Calculated properties

DFT-PBEsol predicts that polar orthorhombic (Pca21) Hf0.5Zr0.5O2 with La on 6.25% of the cation sites and compensating vacancies on 1.56% of the O sites ((001) film at 0% biaxial strain, one quasi-random Hf15Zr15La2O63 cell, single domain, axis 1 the long one and 3 along the polarization as counted from fluorite) (remark: not checked against measurements) has a piezoelectric coefficient e33 of -1.46 C m⁻², a piezoelectric coefficient e31 of -1.50 C m⁻², a piezoelectric coefficient e32 of -1.61 C m⁻², a piezoelectric coefficient e15 of -0.29 C m⁻² and a piezoelectric coefficient e24 of 0.66 C m⁻².
DFT-PBEsol predicts that ZrO2 (polar orthorhombic, No. 29) doped with Sr and Ta on 3.12% and 6.25% of the cation sites respectively (0 GPa, Zr29Ta2SrO64 quasirandom supercell, single configuration, single domain, 1-axis on the long axis, 3-axis on the polarization vector as defined from cubic fluorite) (remark: not checked against measurements) has a piezoelectric coefficient e33 of -1.54 C m⁻², a piezoelectric coefficient e31 of -1.71 C m⁻², a piezoelectric coefficient e32 of -1.75 C m⁻², a piezoelectric coefficient e15 of -0.24 C m⁻² and a piezoelectric coefficient e24 of 0.82 C m⁻².
DFT-HSE06 predicts that Mg,O-codoped wurtzite Al0.67Sc0.33N with 4.17% of the cation sites occupied by Mg and 4.17% of the anion sites by O (zero external stress, random alloy modelled by one Al30Sc16Mg2N46O2 SQS, no domain walls) (remark: not checked against measurements) has a piezoelectric coefficient e33 of 2.87 C m⁻², a piezoelectric coefficient e31 of -0.79 C m⁻², a piezoelectric coefficient e15 of -0.22 C m⁻² and an effective piezoelectric stress coefficient e31,f of a clamped film of -2.87 C m⁻².
DFT-PBEsol gives wurtzite-type AlN with zinc substituted on 25% and titanium on 25% of the cation sites (zero external stress, random alloy modelled by one Al24Zn12Ti12N48 SQS, no domain walls) (remark: not checked against measurements) a piezoelectric coefficient e33 of 1.67 C m⁻², a piezoelectric coefficient e31 of -0.52 C m⁻², a piezoelectric coefficient e15 of -0.23 C m⁻² and an effective piezoelectric stress coefficient e31,f of a clamped film of -1.36 C m⁻².
DFT-PBEsol predicts that polar orthorhombic (Pca21) Hf0.5Zr0.5O2 with La on 6.25% of the cation sites and Ta on 6.25% of the cation sites ((001) film at -2% biaxial strain, one quasi-random Hf14Zr14La2Ta2O64 cell, single domain, axis 1 the long one and 3 along the polarization as counted from fluorite) (remark: not checked against measurements) has a piezoelectric coefficient e33 of -0.96 C m⁻², a piezoelectric coefficient e31 of -0.88 C m⁻², a piezoelectric coefficient e32 of -1.44 C m⁻², a piezoelectric coefficient e15 of -0.01 C m⁻² and a piezoelectric coefficient e24 of 0.95 C m⁻².
DFT (LDA) predicts that wz-AlN with Hf and compensating vacancies on 6.25% and 2.08% of the cation lattice sites, respectively ((0001) film, equibiaxial strain +2%, one SQS realization (Al44Hf3N48), single polarization domain) (remark: not checked against measurements) has a piezoelectric coefficient e33 of 2.47 C m⁻², a piezoelectric coefficient e31 of -0.54 C m⁻², a piezoelectric coefficient e15 of -0.23 C m⁻² and an effective piezoelectric stress coefficient e31,f of a clamped film of -1.68 C m⁻².
DFT-PBEsol predicts that polar orthorhombic Hf0.5Zr0.5O2 whose cation sites are 12.5% La and 6.25% Ge, with 3.12% of the O sites vacant to compensate (0 GPa, Hf13Zr13La4Ge2O62 quasirandom supercell, single configuration, single domain, 1-axis on the long axis, 3-axis on the polarization vector as defined from cubic fluorite) (remark: not checked against measurements) has a piezoelectric coefficient e33 of -0.42 C m⁻², a piezoelectric coefficient e31 of -0.24 C m⁻², a piezoelectric coefficient e32 of -0.39 C m⁻², a piezoelectric coefficient e15 of 0.27 C m⁻² and a piezoelectric coefficient e24 of 0.98 C m⁻².
DFT-HSE06 predicts that polar orthorhombic (Pca21) ZrO2 with La on 3.12% of the cation sites, Gd on 3.12% of the cation sites and compensating vacancies on 1.56% of the O sites (stress-free, one quasi-random Zr30LaGdO63 cell, single domain, axis 1 the long one and 3 along the polarization as counted from fluorite) (remark: not checked against measurements) has a piezoelectric coefficient e33 of -1.45 C m⁻², a piezoelectric coefficient e31 of -1.82 C m⁻², a piezoelectric coefficient e32 of -1.89 C m⁻², a piezoelectric coefficient e15 of -0.30 C m⁻² and a piezoelectric coefficient e24 of 0.60 C m⁻².
DFT (LDA) gives aluminum-doped ZrO2 in the polar Pca2_1 phase, Al on 6.25% of cation sites with compensating V_O on 1.56% of O sites (Zr30Al2O63 SQS (one configuration), (001) film, in-plane strain +2% biaxial, single domain, long axis labelled 1, polarization axis labelled 3 with its sense taken from the fluorite parent) (remark: not checked against measurements) a piezoelectric coefficient e33 of -1.80 C m⁻², a piezoelectric coefficient e31 of -1.27 C m⁻², a piezoelectric coefficient e32 of -1.73 C m⁻², a piezoelectric coefficient e15 of -0.23 C m⁻² and a piezoelectric coefficient e24 of 1.04 C m⁻².
DFT-PBEsol gives wurtzite AlN with In on 16.7% of the cation sites and Gd on 16.7% of the cation sites (stress-free, one quasi-random Al32In8Gd8N48 cell, single domain) (remark: not checked against measurements) a piezoelectric coefficient e33 of 1.56 C m⁻², a piezoelectric coefficient e31 of -0.63 C m⁻², a piezoelectric coefficient e15 of -0.43 C m⁻² and an effective piezoelectric stress coefficient e31,f of a clamped film of -1.28 C m⁻².
DFT (LDA) gives w-Al0.67Sc0.33N:B with B at 16.7% of cation sites ((0001) film, equibiaxial strain +1%, one SQS realization (Al24Sc16B8N48), single polarization domain) (remark: not checked against measurements) a piezoelectric coefficient e33 of 3.11 C m⁻², a piezoelectric coefficient e31 of -0.53 C m⁻², a piezoelectric coefficient e15 of -0.23 C m⁻² and an effective piezoelectric stress coefficient e31,f of a clamped film of -2.80 C m⁻².
DFT (LDA) predicts that wurtzite-type GaN with magnesium substituted on 12.5% and germanium on 12.5% of the cation sites (zero external stress, random alloy modelled by one Ga36Mg6Ge6N48 SQS, no domain walls) (remark: not checked against measurements) has a piezoelectric coefficient e33 of 0.90 C m⁻², a piezoelectric coefficient e31 of -0.47 C m⁻², a piezoelectric coefficient e15 of -0.33 C m⁻² and an effective piezoelectric stress coefficient e31,f of a clamped film of -0.71 C m⁻².
DFT-r2SCAN predicts that strontium-doped ZrO2 in the polar Pca2_1 phase, Sr on 9.38% of cation sites with compensating V_O on 4.69% of O sites (0 GPa, Zr29Sr3O61 quasirandom supercell, single configuration, single domain, 1-axis on the long axis, 3-axis on the polarization vector as defined from cubic fluorite) (remark: not checked against measurements) has a piezoelectric coefficient e33 of -1.09 C m⁻², a piezoelectric coefficient e31 of -0.47 C m⁻², a piezoelectric coefficient e32 of -1.13 C m⁻², a piezoelectric coefficient e15 of 0.14 C m⁻² and a piezoelectric coefficient e24 of 0.71 C m⁻².
DFT-r2SCAN predicts that Be,O-codoped wurtzite AlN with 8.33% of the cation sites occupied by Be and 8.33% of the anion sites by O (zero external stress, random alloy modelled by one Al44Be4N44O4 SQS, no domain walls) (remark: not checked against measurements) has a piezoelectric coefficient e33 of 1.54 C m⁻², a piezoelectric coefficient e31 of -0.39 C m⁻², a piezoelectric coefficient e15 of -0.23 C m⁻² and an effective piezoelectric stress coefficient e31,f of a clamped film of -0.79 C m⁻².
DFT (LDA) predicts that w-AlN:La with La at 33.3% of cation sites ((0001) film, equibiaxial strain +2%, one SQS realization (Al32La16N48), single polarization domain) (remark: not checked against measurements) has a piezoelectric coefficient e33 of 1.56 C m⁻², a piezoelectric coefficient e31 of -0.80 C m⁻², a piezoelectric coefficient e15 of -0.71 C m⁻² and an effective piezoelectric stress coefficient e31,f of a clamped film of -1.51 C m⁻².
DFT (LDA) gives w-ZnS:Mg with Mg at 8.33% of cation sites (zero external stress, random alloy modelled by one Zn44Mg4S48 SQS, no domain walls) (remark: not checked against measurements) a piezoelectric coefficient e33 of 0.24 C m⁻², a piezoelectric coefficient e31 of -0.18 C m⁻², a piezoelectric coefficient e15 of -0.12 C m⁻² and an effective piezoelectric stress coefficient e31,f of a clamped film of -0.26 C m⁻².